formula & space group & functional & remark & result \\
\hline
Si impurity in strained Ge(001) under I (ε = +2%, Δμ_I = −0.12 eV) & - & VASP (PBE) & - & surface energy (E_surf) 0.426 J/m^2; chemical potential at which the surface clears -0.601 eV; mean surface stress ⟨f⟩ -0.492 N/m; distance in Δμ to the closest phase boundary 0.35 eV; segregation energy E_seg -0.0990 eV \\
Ge impurity in strained Si(001) under Sb (ε = −2.3%, Δμ_Sb = −0.12 eV) & - & our DFT code (r2SCAN) & - & surface energy (E_surf) 0.453 J/m^2; chemical potential at which the surface clears -1.01 eV; distance in Δμ to the closest phase boundary 0.89 eV; segregation energy E_seg -0.0570 eV \\
GaNiLaGe2 & I4mm & r2SCAN, for its lowest face & - & specific surface energy 0.96 J/m^2; WF 3.90 eV \\
P impurity in strained Ge(001) under Te (ε = +3%, Δμ_Te = −0.15 eV) & - & r2SCAN meta-GGA & - & surface energy (E_surf) 0.297 J/m^2; chemical potential at which the surface clears -0.926 eV; mean surface stress ⟨f⟩ -0.0603 N/m; distance in Δμ to the closest phase boundary 0.78 eV; segregation energy E_seg -0.000296 eV \\
Zr3Mg2As5 & C2/m & r2SCAN, for its lowest face & - & specific surface energy 0.59 J/m^2; WF 4.17 eV \\
NiB & Cmcm & r2SCAN, for its lowest face & - & specific surface energy 1.69 J/m^2; WF 5.28 eV \\
LaTi3SnSb3 & Fmmm & r2SCAN, for its lowest face & - & specific surface energy 0.39 J/m^2; WF 2.81 eV \\
BiErPbO4 & P42/m & r2SCAN, for its lowest face & 4f levels left out & specific surface energy 0.58 J/m^2; E_vac − E_VBM for this surface 4.43 eV \\
TaCaB4 & P6/mmm & PBE, for its lowest face & - & specific surface energy 1.51 J/m^2; WF 3.14 eV \\
YNaS2 & R-3m & r2SCAN, for its lowest face & - & specific surface energy 0.52 J/m^2; E_vac − E_VBM for this surface 5.40 eV \\